Simulation summary

Compound & Functional & Remark & ΔE of reaction with adsorbates at infinite separation [eV] \\
\hline
reaction RuCp2* → Ru(Cp)* + (Cp)* on Ru(10-15) & rev-vdW-DF2 & this method puts whole depositions too far uphill & -1.80 \\